DFT results

At the HSE06 (partly with r2SCAN force constants) + T-matrix and Boltzmann transport level, Cd substituting for Si (CdSi) in beta-silicon carbide (1 × 10^20 defects per cm^3, each with charge +1 and 3 unpaired electrons, no phonon scattering by free carriers) (remark: the same calculation in r2SCAN missed its lab check on dopants that give free carriers; the defect's scattering is probably a little low; leaves out scattering by the defect's spin or reorientation; may not be converged in the phonon mesh; from a small supercell, whose images affect the defect strongly) shows a lattice thermal conductivity at room temperature with a boundary scattering length of 20 nm of 30.2 W m⁻¹ K⁻¹, a lattice thermal conductivity at room temperature with a boundary scattering length of 100 nm of 65.6 W m⁻¹ K⁻¹ and a lattice thermal conductivity at room temperature with a boundary scattering length of 1000 nm of 104 W m⁻¹ K⁻¹.